Calculated properties

Crystal & Case & Method & Remark & Result \\
\hline
the gas-phase dissociative electron attachment e⁻ + WF6(NMe3) → WF5(NMe3)⁻ + F & - & r2SCAN-D4//ωB97X-D3(BJ) & not checked against measurements & 0 K thermochemical limit for the reaction 2.83 eV \\
dissociation of gaseous In(OH)2 into In(OH) and OH & - & r2SCAN-D4//ωB97X-D3(BJ) & not checked against measurements & D_0 1.87 eV \\
dissociative electron capture by gaseous CHF2CF2 to give C2HF3⁻ and atomic fluorine & parent molecule: 1,1,2,2-tetrafluoroethyl radical & r2SCAN-D4//ωB97X-D3(BJ) & not checked against measurements & 0 K thermochemical limit for the reaction 3.21 eV \\
reaction hfac* + O* → CF3C(O)CC(CF3)O* + OH* on Ir(111) & hfac: hexafluoroacetylacetonate & rev-vdW-DF2 & - & C-H bond length in the transition state (breaking bond) 1.29 Å; r(H···O) of the newly forming bond in the transition structure 1.36 Å; ν_imag of the transition state (magnitude, slab frozen) 997 1/cm; net Bader charge of the adsorbate at the transition state -1.20 e; ZPE correction to the forward barrier -0.12 eV \\
amorphous In-Ga-Zn-O (In:Ga:Zn = 4:1:1) & O atom (neighbours Ga at 1.87 Å (which has 5 O), In at 2.10 Å (6 O), In at 2.10 Å (5 O); 2.39 Å from the defect) at an O vacancy (charge +2; the missing O was bonded to 3 In and 1 Zn; nearest metals In at 2.4 Å, In at 2.4 Å, In at 2.5 Å, Zn at 2.5 Å and Zn at 3.2 Å), 1 eV broadening applied, energy calibrant: measured ZnO peak & LAK with a full core hole on r2SCAN geometries & not checked against measurements; a learned potential made the glass & O K-edge XANES peak height (absolute cross section, peak 1 of 4) 1.24 Mb; σ_peak (O K-edge, 2nd of 4 peaks) 0.77 Mb; peak absorption cross section σ_peak at the oxygen K edge (3rd peak out of 4) 0.60 Mb; O K-edge NEXAFS peak height (absolute cross section, 4th of 4 peaks) 0.46 Mb \\
fluorine substituting for oxygen in amorphous indium gallium zinc oxide (In:Ga:Zn = 5:1:3) & site: O, original bond lengths: O–Zn 1.90 and 2.10 Å, O–In 2.11 and 2.15 Å & HISS & a learned potential made the glass; not checked against measurements; one site in one model & energy of reaction of ½F2 with the oxygen vacancy of charge 0 to give a filled site of charge +1 (Fermi level at the bottom of the conduction band, negative if energetically favourable) -4.55 eV; energy of reaction of ½F2 with the oxygen vacancy of charge +2 to give a filled site of charge +1 (Fermi level at the bottom of the conduction band, negative if energetically favourable) -5.21 eV \\
interstitial oxygen in low-density amorphous InGaZnO4 (4.75 g/cm³) & site relaxing to an O–O peroxide dimer in the 0 charge state, with neighbors Ga at 1.91 Å and In at 2.21 Å on one end, Zn at 2.06 Å and In at 2.22 Å on the other & DD-PBE0 & a learned potential made the glass; not checked against measurements, and a related check on crystals missed; a single hole may be bound too weakly; one site in one model; a lower form of another sort isn't counted & Ec − ε(0/1−) 1.42 eV; Ec − ε(1−/2−) 1.98 eV; acceptor ionization energy (0/1−) 2.36 eV; ε(1−/2−) − Ev 1.80 eV \\
clean Mo(110) & MoCl5 adsorbed on a full inhibitor layer of N,N-dimethylaniline (bound by PhNMe2 → C8H10N* + ½ H2; 2.0 per nm²), less one molecule per cell,, lateral cell area 1.54 nm², under 10 Pa of gas & transition-state theory on r2SCAN+rVV10 & not checked against measurements; with estimated vibrations & log10 of the equilibrium fractional coverage by the intact molecule at 400 °C, ignoring reactions 0.0 \\